Calculated properties

Calculations on C16H13NO2 (space group P-1, triclinic) with r2SCAN+rVV10 yield a H–O nearest-neighbor distance of 0.99 Å, a C–H nearest-neighbor distance of 1.08 Å, a C–O nearest-neighbor distance of 1.24 Å, a C–N nearest-neighbor distance of 1.35 Å and a NN C–C separation of 1.38 Å.

With r2SCAN, we obtain for CaMgZn4 (space group F-43m, cubic) a L* of 89, an a* (CIELAB colour) of -3, a b* value of -5 and a C*ab of 6.